Computed values

| compound | case | method | remark | result |
|---|---|---|---|---|
| α-Al2O3 | Ca–C defect pair (Ca_Al–C_Al), charge -1, spin 1/2, about C1 symmetry, nucleus: Al with 6 O at 1.83 to 1.97 Å, 2.7 Å from the atom with the most spin | r²SCAN on HSE06 geometries | the sign means little, as η is near 1 | aluminum-27 nuclear quadrupole coupling eQV_zz/h -1.18 MHz |
| 2H-AlN | S substitutional on N, charge 0, spin 1/2, about Cs symmetry, nucleus: Al with 4 N at 1.88 to 1.91 Å, 3.26 Å from the atom with the most spin | DD-PBE0 on HSE06 geometries | - | aluminum-27 nuclear quadrupole coupling eQV_zz/h -2.53 MHz; spin density integrated over the atom's Voronoi cell 0.012 electrons |